Computed values

Compound & Case & Theory & Remark & ¹⁷O quadrupole coupling constant (C_Q) [MHz] & η (EFG) \\
\hline
low-density a-InGaZnO$_4$ model with ρ = 5.53 g·cm⁻³ & O atom (bonded to 1 In, 1 Ga and 2 Zn at 1.87 to 2.30 Å), defect-free quenched configuration #4 & DFT-r2SCAN & such values missed their lab check; a learned potential made the glass & -1.90 & 0.46 \\